DFT results

We ran HSE06 hybrid DFT on a (001)-oriented surface of LaCuZr2N4 (lanthanum copper zirconium nitride) (space group Cmcm, no. 63) (terminated by half a layer of LaCuN, with N beneath, from the bulk band edges) and found that its VBM depth below vacuum is 3.5 eV. When a (101)-oriented CsAl(NH2)4 surface (space group P4/n, no. 85) (terminated by H (out of 3 H), with 2 H (out of NH2), N, N (out of NH2), 2 H (out of 3 H) and H beneath, from the bulk band edges) is calculated with HSE06 hybrid DFT, the VBM depth below vacuum is 5.2 eV. We ran HSE06 hybrid DFT on a (0001)-oriented surface of GaVO3 (gallium vanadium oxide) (space group P63/mmc, no. 194) (terminated by half a layer of GaO, with O beneath, from the bulk band edges) and found that its VBM depth below vacuum is 6.4 eV. We ran r2SCAN meta-GGA on a (10-11)-oriented surface of akimotoite (MgSiO3) (O-terminated, with Si beneath, from the bulk band edges) and found that its VBM depth below vacuum is 9.0 eV. We ran r2SCAN+U on a (001)-oriented Sr2FeSbO6 surface (space group I4/m, no. 87) (FeSbO4-terminated, with Sr2O2 beneath, from the bulk band edges) and found that its VBM depth below vacuum is 5.9 eV. We ran r2SCAN meta-GGA on a (001)-oriented CaSi2B2O8 surface (space group P-1, no. 2) (O-terminated, with 2 O beneath, from the bulk band edges) and found that its VBM depth below vacuum is 8.2 eV. We ran HSE06 hybrid DFT on a (110)-oriented luzonite-type Ga0.75Al0.25As surface (Ga2As2-terminated, with GaAlAs2 beneath, from the bulk band edges) and found that its VBM depth below vacuum is 5.5 eV. When a (010)-oriented BaMg2(BO3)2 surface (space group P-1, no. 2) (O-terminated, with O and MgB beneath, from the bulk band edges) is calculated with r2SCAN meta-GGA, the VBM depth below vacuum is 6.0 eV. We ran r2SCAN meta-GGA on a (102)-oriented surface of Gd3BiO7 (gadolinium bismuth oxide) (space group P-1, no. 2) (terminated by 3 O, with 3 O and O beneath, from the bulk band edges) and found that its VBM depth below vacuum is 6.5 eV. When a (11-1)-oriented surface of AgPdZr2F11 (silver palladium zirconium fluoride) (space group C2/m, no. 12) (F-terminated, with F beneath, from the bulk band edges) is calculated with HSE06 hybrid DFT, the VBM depth below vacuum is 8.6 eV. When a (110)-oriented pyrite-type PtN2 surface (terminated by PtN2 (out of Pt2N2), with N beneath, from the bulk band edges) is calculated with HSE06 hybrid DFT, the VBM depth below vacuum is 5.5 eV. We ran r2SCAN+rVV10 on a (0001)-oriented ordered MoSe1.5S0.5 surface (space group P-6m2, no. 187) (S-terminated, with Mo beneath, from the bulk band edges) and found that its VBM depth below vacuum is 5.3 eV.